Simulation summary

Within r2SCAN meta-GGA, an In atom (bonded to 5 O; 2.59 Å from the defect) at an O vacancy holding two H (charge +2; as one H on metal and a hydroxyl; the missing O was bonded to 2 In and 1 Ga; nearest metals Ga at 1.8 Å, In at 2.1 Å, In at 3.0 Å, Ga at 3.7 Å and Ga at 3.7 Å) in amorphous InGaZnO4 (remark: not checked against measurements; a learned potential made the glass; without the cell's charged background, about 0.2 eV higher per unit of positive charge; with the core hole its sign may differ) is found to have a ΔEB(In 1s, initial state) with respect to the pristine-film In average of 0.19 eV and an initial-state In 1s core-level binding energy shift relative to the same atom in the defect-free structure of 0.52 eV.